Computed values

At the r2SCAN on HSE06 geometries level, an aluminum-site vacancy in theta-aluminium oxide (charge -1, spin 1, on the Al site with 4 O at a mean 1.77 Å, about C2h symmetry, nucleus: Al with 4 O at 1.75 to 1.80 Å, 3.12 Å from the atom with the most spin, mean of 4 alike) shows a ²⁷Al CQ of 5.60 MHz and a spin density integrated over the atom's Voronoi cell of -0.001 electrons. According to r2SCAN on HSE06 geometries, a magnesium atom occupying an aluminum lattice site in wurtzite aluminum nitride in P63mc, hexagonal (charge 0, spin 1/2, about C3v symmetry, nucleus: Al with 4 N at 1.89 to 1.90 Å, 2.87 Å from the atom with the most spin) has a ²⁷Al CQ of 1.39 MHz and a spin density integrated over the atom's Voronoi cell of -0.004 electrons.